tetragonal As2 In1 Pd7 Sb2 in I4/mmm | DFT-r2SCAN | mean Bader basin volume (Pd): 18.1 Å³ | mean Bader basin volume (In): 14.6 Å³ | mean Bader basin volume (Sb): 24.8 Å³ | mean Bader basin volume (As): 20.7 Å³
tetragonal Ag1 Ba2 O6 Pu1 in I4/m | r2SCAN+U | mean Bader basin volume (Ag): 16.2 Å³ | mean Bader basin volume (Ba): 23.8 Å³ | mean Bader basin volume (Pu): 12.8 Å³ | mean Bader basin volume (O): 13.8 Å³
KTl2PbCl5 in Cmc21 | r2SCAN+rVV10 | mean Bader basin volume (K): 21.0 Å³ | mean Bader basin volume (Tl): 32.3 Å³ | mean Bader basin volume (Pb): 24.3 Å³ | mean Bader basin volume (Cl): 33.5 Å³
tetragonal Ba4 Na1 O1 Sb3 in I4/mcm | r2SCAN+rVV10 | mean Bader basin volume (Na): 12.2 Å³ | mean Bader basin volume (Ba): 29.7 Å³ | mean Bader basin volume (Sb): 53.8 Å³ | mean Bader basin volume (O): 19.1 Å³
orthorhombic F4 O2 Rb2 Re1 in Cmc2₁ | DFT-r2SCAN | mean Bader basin volume (Rb): 24.7 Å³ | mean Bader basin volume (Re): 9.7 Å³ | mean Bader basin volume (O): 16.0 Å³ | mean Bader basin volume (F): 15.0 Å³
orthorhombic Er3 F1 O10 Se2 Si1 in Pnna | DFT-r2SCAN | mean Bader basin volume (Er): 12.4 Å³ | mean Bader basin volume (Si): 2.9 Å³ | mean Bader basin volume (Se): 14.3 Å³ | mean Bader basin volume (O): 14.5 Å³ | mean Bader basin volume (F): 14.2 Å³
hexagonal P1 Rh1 Ti1 in P-62m | DFT-r2SCAN | mean Bader basin volume (Ti): 9.6 Å³ | mean Bader basin volume (Rh): 16.0 Å³ | mean Bader basin volume (P): 15.6 Å³
tetragonal Al1 Ge2 La5 in I4/mcm | DFT-r2SCAN | mean Bader basin volume (La): 28.1 Å³ | mean Bader basin volume (Al): 38.2 Å³ | mean Bader basin volume (Ge): 30.9 Å³
tetragonal Hf1 Nb1 Zn6 in P4/mmm | DFT-r2SCAN | mean Bader basin volume (Hf): 14.7 Å³ | mean Bader basin volume (Nb): 15.8 Å³ | mean Bader basin volume (Zn): 15.5 Å³
cubic Hf1 Ir1 Nb2 in F-43m | DFT-r2SCAN | mean Bader basin volume (Hf): 13.4 Å³ | mean Bader basin volume (Nb): 15.9 Å³ | mean Bader basin volume (Ir): 23.9 Å³
monoclinic As4 Mn2 Ti1 V1 in P2/m | DFT-r2SCAN | mean Bader basin volume (Ti): 10.4 Å³ | mean Bader basin volume (V): 10.9 Å³ | mean Bader basin volume (Mn): 11.6 Å³ | mean Bader basin volume (As): 23.5 Å³
triclinic Ag2 B2 Fe1 O6 in P-1 | r2SCAN+U | mean Bader basin volume (Ag): 15.8 Å³ | mean Bader basin volume (Fe): 7.5 Å³ | mean Bader basin volume (B): 1.6 Å³ | mean Bader basin volume (O): 12.7 Å³
cubic Cu1 Ir1 Mg2 in Fm-3m | DFT-r2SCAN | mean Bader basin volume (Mg): 5.2 Å³ | mean Bader basin volume (Ir): 31.0 Å³ | mean Bader basin volume (Cu): 17.9 Å³
monoclinic As1 Bi1 Ga2 O6 in C2/c | DFT-r2SCAN | mean Bader basin volume (Bi): 17.7 Å³ | mean Bader basin volume (Ga): 9.1 Å³ | mean Bader basin volume (As): 16.0 Å³ | mean Bader basin volume (O): 14.7 Å³
tetragonal Co1 Cr1 Ga2 Rh4 in P4/mmm | DFT-r2SCAN | mean Bader basin volume (Cr): 9.5 Å³ | mean Bader basin volume (Co): 10.4 Å³ | mean Bader basin volume (Rh): 16.2 Å³ | mean Bader basin volume (Ga): 10.9 Å³
PdIrSbO6 in P-31c | DFT-r2SCAN | mean Bader basin volume (Pd): 13.9 Å³ | mean Bader basin volume (Ir): 11.5 Å³ | mean Bader basin volume (Sb): 9.3 Å³ | mean Bader basin volume (O): 11.6 Å³
PdPS in Pbcn | r2SCAN+rVV10 | mean Bader basin volume (Pd): 18.1 Å³ | mean Bader basin volume (P): 14.9 Å³ | mean Bader basin volume (S): 21.4 Å³
C16H16O5 in P21 | r2SCAN+rVV10 | mean Bader basin volume (C): 9.3 Å³ | mean Bader basin volume (H): 5.8 Å³ | mean Bader basin volume (O): 15.1 Å³
tetragonal Na4 Po1 Se1 in P4/mmm | r2SCAN+rVV10 | mean Bader basin volume (Na): 11.1 Å³ | mean Bader basin volume (Po): 73.2 Å³ | mean Bader basin volume (Se): 59.2 Å³
monoclinic Cr1 Li4 S8 U3 in C2/m | DFT-r2SCAN | mean Bader basin volume (Li): 3.9 Å³ | mean Bader basin volume (Cr): 12.6 Å³ | mean Bader basin volume (U): 20.1 Å³ | mean Bader basin volume (S): 29.5 Å³
tetragonal Ca1 Gd1 Pt2 in P4/mmm | DFT-r2SCAN | mean Bader basin volume (Ca): 13.1 Å³ | mean Bader basin volume (Gd): 15.9 Å³ | mean Bader basin volume (Pt): 28.4 Å³
tetragonal Ce1 Eu1 O1 S2 in P4/nmm | DFT-r2SCAN | mean Bader basin volume (Ce): 17.9 Å³ | mean Bader basin volume (Eu): 18.2 Å³ | mean Bader basin volume (O): 11.5 Å³ | mean Bader basin volume (S): 30.3 Å³
monoclinic Ca3 Cu4 Sn4 in C2/m | DFT-r2SCAN | mean Bader basin volume (Ca): 15.0 Å³ | mean Bader basin volume (Cu): 19.9 Å³ | mean Bader basin volume (Sn): 31.2 Å³
monoclinic Au4 Ge2 Sr1 in C2/m | DFT-r2SCAN | mean Bader basin volume (Sr): 18.1 Å³ | mean Bader basin volume (Au): 24.2 Å³ | mean Bader basin volume (Ge): 17.9 Å³